## AlTa4S8 (space group F-43m)
r²SCAN results
energy of formation: -1.2 eV/atom

## Cs2NaTlAs2 (space group Ibam)
r²SCAN+rVV10 results
energy of formation: -0.5 eV/atom

## In3Ga (space group P4/mmm, no. 123)
r²SCAN results
energy of formation: 0.1 eV/atom

## KCaFeCl5 (space group C2/c)
r²SCAN+U+rVV10 results
energy of formation: -2.0 eV/atom

## SrLaPd2 (space group Amm2, no. 38)
r²SCAN results
energy of formation: -0.7 eV/atom

## La2RhTe (space group R-3m, no. 166)
r²SCAN+rVV10 results
energy of formation: -1.3 eV/atom

## TlCu2O2 (space group Imma)
r²SCAN results
energy of formation: -0.7 eV/atom

## Y12Ni5Ga (space group Immm, no. 71)
r²SCAN results
energy of formation: -0.3 eV/atom